Computed values

Crystal; Space group; Functional; Result
AuBa2N; R3m, No. 160; mBEEF; E_form -0.7 eV atom⁻¹
Au2B2Ba; I4/mmm, No. 139; DFT-PBEsol; "near-Fermi-level density of states (DOS, window half-width ≈ 0.2 eV) 0.357 states/eV per atom; Drude ħω_p (rms average over x, y and z) 5.385 eV; in-plane Drude plasma frequency 5.986 eV; c-axis unscreened plasma energy 3.916 eV; direction-averaged resistivity scaling figure of merit (ρ_0λ) 13.55 10⁻¹⁶ Ω m²; basal-plane ρλ 11.61 10⁻¹⁶ Ω m²"